[r2SCAN+rVV10] freestanding anatase (I41/amd) TiO₂ (101) slab with 6 cation layers, dopants in the second cation layer: 2 Gd for Ti and 1 O vacancy in a bare 2×1 cell of 39 Å² (remark: this method missed its lab check): segregation energy referenced to dopants in the middle of the film (negative when segregation is favored) = -0.218 eV per Gd
[one-shot HSE06 on r2SCAN+rVV10 orbitals and geometries] a free-standing (010) film of 6 cation layers cut from polar orthorhombic (Pca21) Hf0.5Zr0.5O2, polar axis c, Hf and Zr in alternate planes, 2×1 cell, bare, doped with 2 Gd for Hf and 1 O vacancy per 53 Å² cell, dopants in the outermost cation layer (remark: the same calculation in r2SCAN+rVV10 missed its lab check; the doped film is only metastable with the dopants in the middle; includes a rearrangement of a face with the dopants in the middle): segregation energy referenced to dopants in the middle of the film (negative when segregation is favored) = 0.112 eV per Gd